Compound; Symmetry; Method; Remark; Calculated energy gap [eV]
Cs3RbK2F6; C2/m; HSE; -; 7.59
K2LaHoS4; P2/m; r2SCAN+rVV10; 4f levels left out; 2.72
AgRuF₅; C2/c, No. 15; r²SCAN; -; 0.75
HfNbCAs; P-3m1, No. 164; r²SCAN; -; 0.00